Simulation summary

Y$_6$SnAs$_2$S$_3$ (C2/m, no. 12) by r2SCAN meta-GGA -> ΔH$_f$ -1.9 eV/atom
KUI$_6$ (C2/m, no. 12) by r2SCAN+rVV10 -> ΔH$_f$ -1.1 eV/atom
SrMn$_2$Sb$_2$ (P$\bar{3}$m1, no. 164) by r2SCAN+rVV10 -> average atomic basin volume of strontium from Bader analysis 20.4 Å3, average atomic basin volume of manganese from Bader analysis 17.2 Å3, average atomic basin volume of antimony from Bader analysis 42.0 Å3
NaPtI4 (C2/m) by HSE06 hybrid DFT -> maximum absolute site-projected moment within Pt spheres 0.43 μ_B, maximum absolute site-projected moment within I spheres 0.16 μ_B
Na$_3$MgCo$_2$O$_6$ (C2, no. 5) by r2SCAN+U -> ΔH$_f$ -1.7 eV/atom
BaZrWO$_6$ (P$\bar{3}$1c, no. 163) by r2SCAN meta-GGA -> average Ba Bader charge 1.72 e, average Zr Bader charge 2.66 e, average W Bader charge 3.14 e, average O Bader charge -1.25 e
Cu$_2$MnZr$_8$(PO$_4$)$_{12}$ (P$\bar{1}$, no. 2) by r2SCAN+U -> average atomic basin volume of copper from Bader analysis 18.3 Å3, average atomic basin volume of manganese from Bader analysis 12.6 Å3, average atomic basin volume of zirconium from Bader analysis 10.1 Å3, average atomic basin volume of phosphorus from Bader analysis 2.8 Å3, average atomic basin volume of oxygen from Bader analysis 16.8 Å3
LaCuTa2O7Cl (P4/mmm) by r2SCAN meta-GGA -> magnitude of the Cu quadrupole coupling constant 52.8 MHz, highest ν$_{NQR}$(Cu) 26.4 MHz, principal EFG component V$_{zz}$ at the Ta site -7.19 ×10²¹ V/m², asymmetry parameter of the electric field gradient at Ta 0.00, magnitude of the Ta quadrupole coupling constant 551 MHz, highest ν$_{NQR}$(Ta) 118 MHz
Zn$_3$Cr$_3$O$_8$ (R$\bar{3}$m, no. 166) by r2SCAN+U -> ΔH$_f$ -2.0 eV/atom
PtGe$_2$Te$_2$Se$_2$ (C2/m, no. 12) by r2SCAN+rVV10 -> computed E$_g$^dir (with SOC) 0.17 eV
MgIrAsO6 (P-31c) by r2SCAN meta-GGA -> logarithmic volume derivative of the magnetic moment 0.23, bulk modulus under hydrostatic loading 132 GPa
C$_{12}$H$_{15}$NO$_5$ (P2$_1$, no. 4) by r2SCAN+rVV10 -> stiffness matrix element C$_{46}$ -1.0 GPa